Calculated properties

Task: estimate the DFT-LDA result for a bilayer of BiTeBr (Te-Bi-Br from the bottom) in AbC BcA stacking (sites lettered from the bottom, anions in capitals) (remark: not checked against measurements).
Answer: ΔE relative to AbC AbC stacking 14.33 meV per unit cell, van der Waals gap (distance between facing atomic planes) 2.968 Å, electrostatic potential jump from the vacuum below to the vacuum above -1339.0 mV, interlayer shear frequency ωS in the rigid-layer model 11.8 cm^-1 and rigid-layer breathing mode frequency 24.3 cm^-1

Q: What does r2SCAN+rVV10 give for ZrS2 with a parallel MgCl2 layer on top displaced halfway from AbC AbC to AbC BcA registry (site letters run upward, cations lowercase and anions uppercase, layers constrained to equal in-plane lattice constants) (remark: not checked against measurements)?
A: The ΔE relative to AbC AbC stacking is 14.47 meV per unit cell, the van der Waals gap (distance between facing atomic planes) is 3.207 Å and the electrostatic potential jump from the vacuum below to the vacuum above is 81.1 mV.

Task: estimate the r2SCAN+rVV10 result for a parallel bilayer of CdCl2 on HfSe2 midway between AbC AbC and AbC BcA stacking (sites lettered from the bottom, anions in capitals, strained to a common lattice) (remark: not checked against measurements).
Answer: ΔE relative to AbC AbC stacking 16.03 meV per unit cell, van der Waals gap (distance between facing atomic planes) 3.224 Å and electrostatic potential jump from the vacuum below to the vacuum above 49.2 mV

Q: What does HSE06-D3(BJ) on r2SCAN+rVV10 geometries give for a SnSSe/PtSe2 van der Waals bilayer midway between AbC AbC and AbC BcA stacking, upper SnSSe layer with Se facing PtSe2, S facing vacuum and Sn in between (site letters run upward, cations lowercase and anions uppercase, layers constrained to equal in-plane lattice constants) (remark: not checked against measurements; sensitive to the layer spacing, which this method didn't relax)?
A: The ΔE relative to AbC AbC stacking is 31.91 meV per unit cell.

Task: estimate the DFT-LDA result for a parallel bilayer of CdI2-type ZnBr2 on ZrSe2 midway between AbC AbC and AbC BcA stacking (site letters run upward, cations lowercase and anions uppercase, layers constrained to equal in-plane lattice constants) (remark: not checked against measurements; rough, as the gap is nearly or fully closed).
Answer: ΔE relative to AbC AbC stacking 21.54 meV per unit cell, van der Waals gap (distance between facing atomic planes) 3.140 Å and electrostatic potential jump from the vacuum below to the vacuum above 137.2 mV

Task: estimate the r2SCAN+rVV10 result for a parallel bilayer of CdI2-type ZnI2 with its upper layer shifted 5/12 of the cell's long diagonal from AbC CaB stacking (stacking letters run upward from the bottom, anion sites capitalized, AbC AbC falls at 1/3) (remark: not checked against measurements).
Answer: ΔE relative to AbC AbC stacking 7.17 meV per unit cell and van der Waals gap (distance between facing atomic planes) 3.638 Å

Q: What does r2SCAN+rVV10 give for a bilayer of PtSSe (Se-Pt-S from the bottom) on SnS2 with its upper layer shifted 5/6 of the cell's long diagonal from AbC CaB stacking (sites lettered from the bottom, anions in capitals, strained to a common lattice, AbC AbC is at 1/3) (remark: not checked against measurements)?
A: The ΔE relative to AbC AbC stacking is 45.45 meV per unit cell, the van der Waals gap (distance between facing atomic planes) is 3.516 Å and the electrostatic potential jump from the vacuum below to the vacuum above is -769.6 mV.